Simulation summary

Formula	Space group	Case	Method	Work function φ [eV]
Ag4Zn2Ga5(110) surface	No. 12	d_slab = 8.7 Å	LDA	4.5